PBEsol predicts that pseudomorphic Co on Pt(110) (remark: the same calculation in r2SCAN+rVV10 missed its lab check on wetting; a layer relaxed to another structure in this method) has an energy per atom to add monolayer 2 from the unstrained bulk metal of 0.77 eV.
r2SCAN+rVV10 predicts that antipolar Pbca Hf0.5Zr0.5O2 co-doped with 12.5% Gd and 6.25% Ce on the cation sublattice and charge-compensated by 3.12% vacancies on the O sublattice (0 GPa, Hf13Zr13Gd4Ce2O62 quasirandom supercell, single configuration) (remark: the antipolar phase is strongly distorted) has an effective coordination number of Gd of 6.9, a mean bond length of Gd of 2.329 Å, an effective coordination number of Hf of 6.6, a mean bond length of Hf of 2.133 Å, an effective coordination number of Zr of 6.6 and a mean bond length of Zr of 2.145 Å.
transition-state theory on optB88-vdW//r2SCAN+rVV10 gives (cyclopentadienyl)tris(dimethylamido)hafnium adsorbed on a full inhibitor layer of 1-hexyne (bound by BuCCH → C6H9* + ½ H2; 6.3 per nm²), less one molecule per cell, on clean Ru(0001) (surface cell area 1.57 nm², p = 10 Pa) (remark: not checked against measurements; with estimated vibrations) a log10 of the equilibrium fractional coverage by the intact molecule, ignoring reactions (250 °C) of -8.6.
HSE06 predicts that Be-Sn co-doped wurtzite AlN with 12.5% Be and 12.5% Sn on the cation sites (0 GPa, Al36Be6Sn6N48 quasirandom supercell, single configuration) (remark: not checked against measurements) has a lattice constant a of 3.125 Å and a lattice constant c of 4.996 Å.
rev-vdW-DF2 gives the reaction SiCl2CH2CHCH2* → SiClCH2CHCH2* + Cl* on Si-terminated PtSi(011) (axes b < a < c) (remark: not checked against measurements) a reaction energy (each species adsorbed separately) of -0.49 eV.
rev-vdW-DF2 predicts that the reaction Mo((CH3)3CN)2(N(CH3)2)2* → Mo((CH3)3CN)(N(CH3)2)2* + (CH3)3CN* on Mo(110) precovered with 2.3 (CH3)3CN per nm² (cell cross-section 1.75 nm^2) (remark: this method missed its lab check on clean surfaces' barriers) has an activation barrier from the adsorbed reactant of 0.81 eV, an energy of the transition state relative to the gas-phase reactant of -0.81 eV and an energy of the transition state less that on the clean surface, both relative to the gas of 3.41 eV.
HSE06 gives Pt on Mg's site in MgO (Fm-3m) (in its lowest form at each charge) (remark: the supercell may bias an open shell's anisotropy; not checked against measurements) an isotropic principal value of the elastic dipole (positive if it expands the crystal) (charge 0) of 7.7 eV.
ωB97X-D3(BJ) gives the abstraction TS for ZnCl2(g) + SiCl3(g) → ZnCl(g) + SiCl4(g) (on the S = 1/2 spin surface) a magnitude of the imaginary frequency of 72 cm-1, a Zn-Si distance (additional bond between the two reactants) of 2.50 Å, a Zn-Si Mayer bond order (additional bond between the two reactants) of 0.50, a total Hirshfeld charge on the first reactant's atoms of 0.06 e and a net spin population on the first reactant's atoms of 0.53.
LAK on r2SCAN geometries gives an O atom (bonded to 4 In; to 5 In without the defect; 3.53 Å from the defect) at an O vacancy holding one H (charge +1; as H on metal; the missing O was bonded to 3 In and 1 Zn; nearest metals In at 2.0 Å, Zn at 2.5 Å, In at 2.6 Å, In at 2.8 Å and In at 3.0 Å) in indium zinc oxide (amorphous, 5 In per 1 Zn) (remark: such values missed their lab check; a learned potential made the glass) a quadrupole coupling C_Q of ¹⁷O of -1.76 MHz.
HSE06 at r2SCAN's lattice gives the C(O)–N(O) center in HfZrO4 (Pc, monoclinic) (polar o-phase, alternating Hf/Zr (001) layers, q = +1, 4-coordinate O site, defect point group C1) a bond length C-N (at the defect) of 1.305 Å.
r2SCAN+rVV10 predicts that wurtzite Al0.67Sc0.33N(0001) sandwiched between short-circuited Ru(0001) electrodes (6 cation planes thick, ordered alloy with zigzag chains of the rarer cation, hcp Ru strained to fit the film, abrupt single-domain model, at the interface that the polarization points toward) (remark: not checked against measurements) has a distance from the film's outermost cations to the electrode's first plane of 2.54 Å, a buckling of the electrode's first plane of 0.17 Å, a Bader charge of the nearer half of the electrode of -4.26 e/nm², a mean Bader charge of the film's outermost N of -2.20 e and a greatest height of the film's N beyond its outermost cations of -0.45 Å.
RPBE//r2SCAN+rVV10 gives the reaction CH3O3S* → CH3O2S* + O* at a full inhibitor layer of methanesulfonic acid (bound by MeSO3H → CH3SO3* + ½ H2; 5.4 per nm²) on bare Cu(111) (1.48 nm² cell) (remark: r2SCAN+rVV10 missed its lab check on layers' densities and losses; other bonds change too; the initial surface has a lower form) an activation barrier of 1.62 eV.